DFT results

Within PBE, CdGeCS (space group #25) (in the ZnGeCS lattice) is found to have a lowest ω_opt(Γ) (< 0 if imaginary) of 83.87 1/cm.
CoNi₂WO₆ (space group #146) was studied in SevenNet-l3i5 (machine-learned potential), where its lowest ω_opt(Γ) (< 0 if imaginary) equals 92.22 1/cm.
Within PET-MAD-S 1.6 (machine-learned potential), tetragonal lithium indate is found to have a lowest ω_opt(Γ) (< 0 if imaginary) of 121.7 1/cm.
hcp copper (space group #194) (uniaxial [112̄0] strain of +1%) was studied in GFN1-xTB (tight binding), where its lowest ω_opt(Γ) (< 0 if imaginary) equals 65.59 1/cm.
Within PBE, CaMgNb₂P₄ (space group #123) is found to have a lowest ω_opt(Γ) (< 0 if imaginary) of 54.25 1/cm.
A 2D slab of germanium(II) selenide (in the GeTe lattice) was studied in LDA, where its lowest ω_opt(Γ) (< 0 if imaginary) equals 28.93 1/cm.
Na₃Cu₅O₄ (space group #8) was studied in MACE-MPA-0 (machine-learned potential), where its lowest ω_opt(Γ) (< 0 if imaginary) equals 50.34 1/cm.
Within MACE-MPA-0 (machine-learned potential), Mn₃FeGe₄ (space group #146) is found to have a lowest ω_opt(Γ) (< 0 if imaginary) of 104.7 1/cm.
cassiterite (tin(IV) oxide) was studied in r2SCAN, where its lowest ω_opt(Γ) (< 0 if imaginary) equals 117.7 1/cm.
MoSeTe (space group #187) (under +4.5% shear between [112̄0] and [0001]) was studied in rVV10, where its lowest ω_opt(Γ) (< 0 if imaginary) equals 19.20 1/cm.
AlB2-type tantalum diboride was studied in PET-OMat-S (machine-learned potential), where its lowest ω_opt(Γ) (< 0 if imaginary) equals 394.5 1/cm.
AlGaAs₂ (space group #156) was studied in PBEsol, where its lowest ω_opt(Γ) (< 0 if imaginary) equals 61.53 1/cm.